DFT results

Task: estimate the DFT (r2SCAN) result for AgIn5O8 (space group F-43m, cubic) (at a temperature of 300 K).
Answer: κL 2.2 W m⁻¹ K⁻¹, lattice thermal conductivity κ_pure of isotopically pure material 2.2 W m⁻¹ K⁻¹, phonon thermal conductivity κph in grains of size 100 nm 1.8 W m⁻¹ K⁻¹, phonon thermal diffusivity 0.88 mm²/s, constant-volume volumetric heat capacity ρc_v 2.44 MJ/(m³ K) and heat-capacity-weighted anharmonic linewidth (% of frequency) 2.6

Task: estimate the DFT (r2SCAN) result for Ba2InGaO5 (space group Imma, orthorhombic) (at a temperature of 300 K).
Answer: κL 1.8 W m⁻¹ K⁻¹, lattice thermal conductivity κ_pure of isotopically pure material 1.8 W m⁻¹ K⁻¹, phonon thermal conductivity κph in grains of size 100 nm 1.6 W m⁻¹ K⁻¹, phonon thermal diffusivity 0.82 mm²/s, constant-volume volumetric heat capacity ρc_v 2.22 MJ/(m³ K) and heat-capacity-weighted anharmonic linewidth (% of frequency) 5.7